MACE-MPA-0 (machine-learned potential) gives NiO2 (space group Fd-3m) (under biaxial strain of -3% in the (001) plane, other dimensions fixed) an energy difference ΔE with respect to the unstrained lattice of 20.82 meV atom⁻¹ and an average in-plane stress (σxx + σyy)/2 (tensile > 0) of -10.90 GPa. PET-OMat-S (machine-learned potential) predicts that Ni2CoRuSi8 (space group P4mm) (-3% biaxial strain parallel to (100)) has an energy difference ΔE with respect to the unstrained lattice of 16.99 meV atom⁻¹ and an average in-plane stress (σxx + σyy)/2 (tensile > 0) of -6.907 GPa. DFT-PBEsol predicts that a sheet of NiO (-1.5% biaxial strain in its plane) (remark: doubtful) has an energy difference ΔE with respect to the unstrained lattice of 12.97 meV atom⁻¹. r2SCAN+D3(BJ)-ATM predicts that wurtzite BN (+1.6% biaxial strain parallel to (10-10)) has an energy difference ΔE with respect to the unstrained lattice of 9.664 meV atom⁻¹ and an average in-plane stress (σxx + σyy)/2 (tensile > 0) of 15.96 GPa.